First-principles data

* an O vacancy near the interface of SiO2 on the polar faces of GaN, 0.7 Å into the amorphous SiO2 from interface 1, the Ga face, (0001), of GaN against SiO2: r2SCAN (remark: one site in one model; shallow levels aren't counted) equilibrium trap charge state with the Fermi level at E_v of GaN 2 e, favored charge state under n-type-limit conditions, E_F = E_C of GaN 0.00 e
* interstitial H near the interface of Al2O3 on GaN(0001), 5.1 Å into the GaN from interface 2, the N face, (000-1), of GaN against Al2O3, bonded to 1 N at charge +1, bonded to 3 Ga at charge -1: r2SCAN (remark: one site in one model; shallow levels aren't counted) equilibrium trap charge state with the Fermi level at E_v of GaN 1 e, favored charge state under n-type-limit conditions, E_F = E_C of GaN -1 e